Task: estimate the DFT (PBEsol) result for silver solute on a ruthenium site at an edge ⟨a⟩ dislocation on the basal plane of Ru (space group P63/mmc) (Burgers vector 1/3⟨11-20⟩, line along ⟨1-100⟩, glide plane (0001), one defect per 9.3 Å of line).
Answer: Ag nearest-neighbour distance in bulk 2.68 Å and Löwdin charge of Ag in the bulk 0.56 e

Task: estimate the transition-state theory on ωB97M-V//r²SCAN+rVV10 result for bis(2,4-dimethylpentadienyl)ruthenium adsorbed on amorphous Si3N4 surface with 4.3 NH2 nm⁻² and 4.3 NH nm⁻² (1.16 nm² cell, gas at 10 Pa) (remark: not checked against measurements; one patch of a glass that a learned potential made; the slab has a lower form).
Answer: log10 θeq of the intact molecule at 250 °C, neglecting reactions -4.8

Q: What does HSE06 hybrid DFT give for monoclinic (P21/c) ZrO2 with Cd on 3.12% of the cation sites and compensating vacancies on 1.56% of the O sites (stress-free, one quasi-random Zr31CdO63 cell) (remark: not checked against measurements)?
A: The calculated energy gap (counting any defect levels) is 5.15 eV.

Task: estimate the HSE06 ΔSCF result for a Ga atom (bonded to 6 O at 1.91 to 2.22 Å; 0.1 Å into the β-Ga2O3 from the interface) in a stack of non-crystalline Al2O3 on the (-201) plane of beta-phase Ga2O3 (remark: atoms' shifts narrowly missed their lab check; one small model of the interface; the glass has partly ordered).
Answer: shift in the gallium 2p binding energy from its average in the interior of the beta-Ga2O3 -0.28 eV